DFT results

crystal	space group	method	mean atomic volume [Å^3/atom]
Mo4W3Al	Pmmm	r2SCAN meta-GGA	16